Simulation summary

crystal	case	theory	remark	result
loss of one H atom from adsorbed CH₂CHCCH to the surface, forming CHCHCCH* and H*, on Al-terminated CuAl₂(001) (θ phase)	-	harmonic transition-state theory on rev-vdW-DF2	this method missed its lab check on barriers	200 °C forward rate constant, log10(k/s⁻¹) 4.4; 300 °C forward rate constant, log10(k/s⁻¹) 5.9; 400 °C forward rate constant, log10(k/s⁻¹) 7.0; log10(k_rev/s⁻¹) at 300 °C, per site at unit coverages 8.6; log10 of the reactive sticking coefficient at 300 °C 0.0
step HCOOH* + Cl* → HCOO* + HCl* on Mo(110) with a preadsorbed Cl coverage of 5.3 nm⁻²	slab area 1.12 × 10⁻¹⁴ cm² per cell	harmonic transition-state theory on rev-vdW-DF2	this method missed its lab check on clean surfaces' barriers; the layer rearranges into a higher form than its reference, and a lower one may exist; only an estimate, as no saddle converged	base-10 logarithm of the per-site forward rate constant in s⁻¹ at 200 °C and unit coverages 4.5; base-10 logarithm of the per-site forward rate constant in s⁻¹ at 300 °C and unit coverages 6.0; base-10 logarithm of the per-site forward rate constant in s⁻¹ at 400 °C and unit coverages 7.0
reaction Ru(cymene)(chd)* → Ru(cymene)* + chd* on Ru(0001) precovered with 0.6 cymene per nm²	1.59 nm² cell, chd: 1,3-cyclohexadiene, cymene: p-cymene	harmonic transition-state theory on RPBE//rev-vdW-DF2	DFT didn't follow the whole path; the saddle is mainly another motion than the bond's breaking; may be too fast, as any rise to the separated fragments isn't counted; the reactant is unbound in this method, so this means little	200 °C forward rate constant, log10(k/s⁻¹) -27.5; 300 °C forward rate constant, log10(k/s⁻¹) -20.3; 400 °C forward rate constant, log10(k/s⁻¹) -15.1
the reaction Co(CH2CHCH2)(CO)3* + O* → Co(CH2CHCH)(CO)3* + OH* on Co(0001)	-	harmonic transition-state theory on optB88-vdW//rev-vdW-DF2	the same calculation in rev-vdW-DF2 missed its lab check on barriers	base-10 logarithm of the per-site forward rate constant in s⁻¹ at 200 °C and unit coverages 2.4; base-10 logarithm of the per-site forward rate constant in s⁻¹ at 300 °C and unit coverages 4.3; base-10 logarithm of the per-site forward rate constant in s⁻¹ at 400 °C and unit coverages 5.6; log10(k_rev/s⁻¹) at 300 °C, per site at unit coverages 2.8
the reaction Ti(CH3CH(CH2)CH3)I3* + H* → TiI3* + CH3CH(CH3)CH3* on Al-terminated γ-TiAl(110)	-	harmonic transition-state theory on rev-vdW-DF2	this method missed its lab check on barriers; a lower path, on which other bonds change too, may exist	base-10 logarithm of the per-site forward rate constant in s⁻¹ at 200 °C and unit coverages -1.6; base-10 logarithm of the per-site forward rate constant in s⁻¹ at 300 °C and unit coverages 1.2; base-10 logarithm of the per-site forward rate constant in s⁻¹ at 400 °C and unit coverages 3.1; log10(k_rev/s⁻¹) at 300 °C, per site at unit coverages -1.9
I elimination from adsorbed cyclo[CH(SiI)CHCHCHCH] to adsorbed cyclo[CH(Si)CHCHCHCH] plus adsorbed I on the Si-terminated NiSi₂(111) surface	-	harmonic transition-state theory on optB88-vdW//rev-vdW-DF2	the same calculation in rev-vdW-DF2 missed its lab check on barriers	200 °C forward rate constant, log10(k/s⁻¹) 10.8; 300 °C forward rate constant, log10(k/s⁻¹) 11.1; 400 °C forward rate constant, log10(k/s⁻¹) 11.3; log10(k_rev/s⁻¹) at 300 °C, per site at unit coverages 10.7
BBB* dissociation to B2* + B* on Si-terminated PtSi(011) (cell axes ordered b < a < c)	-	harmonic transition-state theory on optB88-vdW//rev-vdW-DF2	the same calculation in rev-vdW-DF2 missed its lab check on barriers; the surface itself rearranges	200 °C forward rate constant, log10(k/s⁻¹) 0.7; 300 °C forward rate constant, log10(k/s⁻¹) 2.8; 400 °C forward rate constant, log10(k/s⁻¹) 4.4
scission of surface-bound COH into surface-bound OH and a carbon adatom on the Co/Si termination of CoSi₂(110)	-	harmonic transition-state theory on optB88-vdW//rev-vdW-DF2	the same calculation in rev-vdW-DF2 missed its lab check on barriers; the surface itself rearranges	200 °C forward rate constant, log10(k/s⁻¹) 2.2; 300 °C forward rate constant, log10(k/s⁻¹) 4.0; 400 °C forward rate constant, log10(k/s⁻¹) 5.2; log10(k_rev/s⁻¹) at 300 °C, per site at unit coverages -3.7
SiH₃CH₃* dissociation to SiH₂CH₃* + H* on Si-terminated IrSi(011) (cell axes ordered b < a < c)	-	harmonic transition-state theory on rev-vdW-DF2	this method missed its lab check on barriers; the saddle has no imaginary mode on a rigid slab; it probably has a faster way to split; the saddle is mainly another motion than the bond's breaking	200 °C forward rate constant, log10(k/s⁻¹) 12.0; 300 °C forward rate constant, log10(k/s⁻¹) 12.0; 400 °C forward rate constant, log10(k/s⁻¹) 12.1; log10(k_rev/s⁻¹) at 300 °C, per site at unit coverages -0.3; log10 of the reactive sticking coefficient at 300 °C -0.3
hydrogen loss from adsorbed CH₃CH₂C (CH₃CH₂C* → CH₃CHC* + H*) on the Mo/Si-terminated (110) slab of tetragonal MoSi₂	-	harmonic transition-state theory on RPBE//rev-vdW-DF2	-	200 °C forward rate constant, log10(k/s⁻¹) 6.0; 300 °C forward rate constant, log10(k/s⁻¹) 7.1; 400 °C forward rate constant, log10(k/s⁻¹) 7.9; log10(k_rev/s⁻¹) at 300 °C, per site at unit coverages 10.4
the reaction CHCHCHCHCHO* → CHCHCCHCHO* + H* on Cu(111)	-	harmonic transition-state theory on optB88-vdW//rev-vdW-DF2	the same calculation in rev-vdW-DF2 missed its lab check on barriers	200 °C forward rate constant, log10(k/s⁻¹) 2.7; 300 °C forward rate constant, log10(k/s⁻¹) 4.6; 400 °C forward rate constant, log10(k/s⁻¹) 5.9; log10(k_rev/s⁻¹) at 300 °C, per site at unit coverages 8.0
reaction IrCp(CO)2* + O* → IrCp(CO)* + CO2* on Ir(111)	-	harmonic transition-state theory on RPBE//rev-vdW-DF2	only an estimate, as no saddle converged	base-10 logarithm of the per-site forward rate constant in s⁻¹ at 200 °C and unit coverages 8.1; base-10 logarithm of the per-site forward rate constant in s⁻¹ at 300 °C and unit coverages 9.1; base-10 logarithm of the per-site forward rate constant in s⁻¹ at 400 °C and unit coverages 9.9
reaction Ta(N(CH3)2)4N* → Ta(N(CH3)2)4* + N* on N-terminated ε-TaN(10-11)	-	harmonic transition-state theory on optB88-vdW//rev-vdW-DF2	the same calculation in rev-vdW-DF2 missed its lab check on barriers; the saddle has no imaginary mode on a rigid slab; the barrier may be too low, as DFT didn't follow the whole path	200 °C forward rate constant, log10(k/s⁻¹) -1.5; 300 °C forward rate constant, log10(k/s⁻¹) 1.1; 400 °C forward rate constant, log10(k/s⁻¹) 2.8; log10(k_rev/s⁻¹) at 300 °C, per site at unit coverages 5.6
the reaction Al(CH3)3Cl* + RhCl2* → Al(CH3)2Cl* + Rh(CH3)Cl2* on Rh(111)	-	harmonic transition-state theory on RPBE//rev-vdW-DF2	a pose with a barely broken bond is lower; only an estimate, as no saddle converged; further bonds break past the saddle	base-10 logarithm of the per-site forward rate constant in s⁻¹ at 200 °C and unit coverages 9.1; base-10 logarithm of the per-site forward rate constant in s⁻¹ at 300 °C and unit coverages 9.6; base-10 logarithm of the per-site forward rate constant in s⁻¹ at 400 °C and unit coverages 10.0
reaction RhF₅* + AlH₃F* → RhHF₅* + AlH₂F* on the Al/Rh-terminated RhAl(110) surface	-	harmonic transition-state theory on optB88-vdW//rev-vdW-DF2	the same calculation in rev-vdW-DF2 missed its lab check on barriers; only an estimate, as no saddle converged; further bonds break past the saddle	base-10 logarithm of the per-site forward rate constant in s⁻¹ at 200 °C and unit coverages -3.7; base-10 logarithm of the per-site forward rate constant in s⁻¹ at 300 °C and unit coverages -0.8; base-10 logarithm of the per-site forward rate constant in s⁻¹ at 400 °C and unit coverages 1.3
the reaction Ru(Me-amd)2(CO)2* → Ru(Me-amd)2(CO)* + CO* on Ru/Si-terminated CsCl-type RuSi(110)	Me-amd: N,N'-dimethylacetamidinate	harmonic transition-state theory on RPBE//rev-vdW-DF2	no saddle, as the path falls straight to the products; the reactant is unbound in this method, so this means little	200 °C forward rate constant, log10(k/s⁻¹) -4.4; 300 °C forward rate constant, log10(k/s⁻¹) -1.9; 400 °C forward rate constant, log10(k/s⁻¹) -0.1